First-principles data

MnAs in Fm-3m / r2SCAN / magnetization M 1.99 Bohr magnetons per atom; vs observed: MnAs (NiAs type, P63/mmc): saturation moment per atom = 1.7 μB (0 K)
Cs2TlMnF6 in I4/mmm, tetragonal / r2SCAN (remark: the magnetic order is undecided) / magnetization M 0.40 Bohr magnetons per atom
Na2Cu4S3 in C2/m, monoclinic / r2SCAN / magnetization M 0.00 Bohr magnetons per atom
BaBOF3 in P21, monoclinic / PBE / magnetization M 0.00 Bohr magnetons per atom
Y4In2O in I4/mmm / r2SCAN / magnetization M 0.00 Bohr magnetons per atom
Ti2CuN in P63/mmc / r2SCAN+rVV10 / magnetization M 0.00 Bohr magnetons per atom
Tl2AgFeBr6 in I4/m / r2SCAN+rVV10 / magnetization M 0.00 Bohr magnetons per atom
Tl5InTe4 in P4/nbm, tetragonal / r2SCAN+rVV10 / magnetization M 0.00 Bohr magnetons per atom
MnCuP in P4/nmm / r2SCAN / magnetization M 0.00 Bohr magnetons per atom
CsBaSF in P4/nmm, tetragonal / r2SCAN / magnetization M 0.00 Bohr magnetons per atom
KSrSb in P63/mmc, hexagonal / r2SCAN+rVV10 / magnetization M 0.00 Bohr magnetons per atom
V5Ga3 in I4/mcm, tetragonal / r2SCAN / magnetization M 0.00 Bohr magnetons per atom
CaZnFe2O6 in R3, rhombohedral / r2SCAN / magnetization M 0.00 Bohr magnetons per atom
IrTe in P63/mmc / PBE / magnetization M 0.00 Bohr magnetons per atom
Mg2Ni20B7 in Fm-3m, cubic / r2SCAN / magnetization M 0.00 Bohr magnetons per atom
ScNiSi2 in Cmcm, orthorhombic / PBE / magnetization M 0.00 Bohr magnetons per atom